First-principles data

1. trigonal Ge<sub>8</sub>PbSi<sub>3</sub> (space group P3m1), at 2 GPa: PET-OMAD-S (machine-learned potential) frequency of the lowest Γ-point optical mode (negative values denote imaginary frequencies) 24.62 cm-1
2. rhombohedral N<sub>3</sub>RuW<sub>2</sub> (space group R32): PET-MAD-S 1.6 (machine-learned potential) frequency of the lowest Γ-point optical mode (negative values denote imaginary frequencies) -264.7 cm-1
3. trigonal SeTaTe<sub>3</sub>Zr (space group P3m1): rev-vdW-DF2 frequency of the lowest Γ-point optical mode (negative values denote imaginary frequencies) 21.57 cm-1
4. cubic CdMg<sub>3</sub> (space group Fm-3m), same cell size and shape as Mg<sub>3</sub>Nd: SevenNet-0 (machine-learned potential) frequency of the lowest Γ-point optical mode (negative values denote imaginary frequencies) 44.89 cm-1
5. rock-salt CdO, -0.8% axial strain in the [001] direction: LDA frequency of the lowest Γ-point optical mode (negative values denote imaginary frequencies) 281.1 cm-1
6. tetragonal AlCu<sub>2</sub>Mg<sub>8</sub>Zn (space group P422), -1% axial strain in the [001] direction: PBEsol frequency of the lowest Γ-point optical mode (negative values denote imaginary frequencies) 98.65 cm-1
7. cubic AgBr<sub>6</sub>I (space group Fm-3m): LDA frequency of the lowest Γ-point optical mode (negative values denote imaginary frequencies) -36.55 cm-1
8. CsCl-type MnRh, (110) plane strained biaxially by +2.4%: PBEsol frequency of the lowest Γ-point optical mode (negative values denote imaginary frequencies) 198.8 cm-1
9. L12 Ir<sub>3</sub>Ti, (001) plane strained biaxially by +2%: HSE06 frequency of the lowest Γ-point optical mode (negative values denote imaginary frequencies) 122.4 cm-1
10. PdSiS3 (space group C2/m), -0.75% uniaxial strain along [010]: r2SCAN+rVV10 frequency of the lowest Γ-point optical mode (negative values denote imaginary frequencies) 52.20 cm-1
11. monoclinic AlCdCuS<sub>3</sub> (space group Cm): PET-MAD-S 1.6 (machine-learned potential) frequency of the lowest Γ-point optical mode (negative values denote imaginary frequencies) 57.04 cm-1, mean phonon thermal conductivity κ<sub>ph</sub> at a temperature of 300 K 4.224 W/mK, orientation-averaged phonon thermal conductivity at room temperature for isotopically pure material 4.264 W/mK
12. rhombohedral N<sub>2</sub>Sc<sub>2</sub>Zr (space group R-3m): rVV10 frequency of the lowest Γ-point optical mode (negative values denote imaginary frequencies) 147.9 cm-1